First-principles data

[r2SCAN+rVV10, with faces that a learned potential relaxed and DFT didn't] AlGaAs2 (#186): formation energy of a 5 nm particle, from slabs that a learned potential relaxed and DFT didn't = -0.339 eV per atom
[hybrid DFT (HSE06)] ScLi5F8 (#212): calculated band gap = 9.19 eV
[hybrid DFT (HSE06)] wurtzite beryllium telluride: calculated band gap = 2.92 eV [observed: BeTe (zinc blende, F-43m): band gap 2.8 eV (300 K, indirect, optical reflection)]
[DFT (r2SCAN)] Cr3Si-type Nb3Sb, O_i defect: change of the cell's net moment with one O atom added = 0.00 μB